First-principles data

* Mn in P63/mmc: DFT (PBEsol) density of states within about 0.4 eV of the Fermi level 1.305 states/eV per atom